rev-vdW-DF2 with spin-orbit coupling gives AbC AcB-stacked ZrSSe on ZrS2, with ZrSSe ordered Se-Zr-S from the bottom (atomic planes listed from the bottom, A/B/C for anions, layers strained to share one in-plane unit cell) (remark: not checked against measurements) a Γ-point valence band edge referenced to the upper vacuum level of -5.813 eV, a VBM weight on layer 1 from the bottom of 0.00 %, a VBM weight on layer 2 from the bottom of 100 %, a conduction band minimum at M relative to the top vacuum level of -5.377 eV, a proportion of the conduction-band-edge state localised in layer 1 from the bottom of 95 % and a proportion of the conduction-band-edge state localised in layer 2 from the bottom of 5 %.
rev-vdW-DF2 predicts that a single PtS2 sheet placed on a single polar sheet of CuGaP2Se6 (PtS2 on the polar layer's Cu-bearing face, √3×√3 on 1×1 cells twisted by 30°, polar layer strained to fit with its dipole pointing at the interface) (remark: not checked against measurements; the polarity is only the starting one, as the polar layer doesn't keep both) has a valence band edge Ev relative to the vacuum above the top surface of -5.525 eV and a conduction band edge Ec relative to the vacuum level on the upper side of -4.872 eV.
LDA gives a 6-layer stack of BN in Ab Bc Ca Bc Ca Bc stacking (stacking listed bottom to top, anions in uppercase) (remark: not checked against measurements) a valence band edge Ev relative to the vacuum above the top surface of -5.989 eV and a conduction band edge Ec relative to the vacuum level on the upper side of -1.979 eV.
HSE06 on r2SCAN+rVV10 geometries gives a bilayer of PtSSe (S-Pt-Se from the bottom) on ZrS2 in AbC AcB stacking (sites lettered from the bottom, anions in capitals, strained to a common lattice) (remark: not checked against measurements) a valence band edge vs. the vacuum level above the top surface (at 0.24 of the way along Γ→K) of -5.978 eV, a VBM weight on layer 1 from the bottom of 20 %, a VBM weight on layer 2 from the bottom of 80 %, a conduction band minimum at M relative to the top vacuum level of -4.439 eV, a proportion of the conduction-band-edge state localised in layer 1 from the bottom of 99 % and a proportion of the conduction-band-edge state localised in layer 2 from the bottom of 1 %.